Simulation summary

When the (001) surface of PbI2 (P42/mnm) (4.7 Å film) is calculated with MACE-MPA-0 (machine-learned potential), the specific surface energy is 0.08 J/m^2.